First-principles data

atomic O adsorbed on Mo(321) precovered with 10.8 F per nm², 1.11 nm² cell; optB88-vdW//rev-vdW-DF2 (remark: the same calculation in rev-vdW-DF2 missed its lab check on clean surfaces); formation energy (against H2O(g) and H2(g)): -1.27 eV; change in adsorption energy from the clean surface (positive if weaker): 0.61 eV
interstitial-type O defect near the boundary of non-crystalline HfO2 on non-crystalline In2O3, 1.4 Å into the amorphous In2O3 from interface 1, bonded to 2 In + 1 O at charge +2, bonded to 4 In at charge -2, Fermi level at the VBM of amorphous In2O3, against O2 molecules; HSE06 (remark: one site in one model; not converged with the cell's size; not checked against measurements); formation energy (charge -1): 3.13 eV; formation energy (charge -2): 4.27 eV
Sc(CH3NCH2) on the Sc/Si-terminated ScSi(010) surface (c < a < b setting); RPBE//rev-vdW-DF2 (remark: the same calculation in rev-vdW-DF2 missed its lab check); formation energy (against Sc(s), CH4(g), NH3(g) and H2(g)): 2.21 eV
V_Ga near the interface of SiO2 with the (1-100) face of GaN, 0.6 Å into the GaN from interface 2, at a site bonded to 3 N + 1 O, Fermi level at the VBM of GaN, against α-Ga; HISS (remark: one site in one model; includes a wider rearrangement of the stack; not converged with the cell's size; a hybrid's energy for a metal is a doubtful reference; not checked against measurements); formation energy (charge +3): 0.63 eV; formation energy (charge 0): 5.60 eV; formation energy (charge -1): 9.48 eV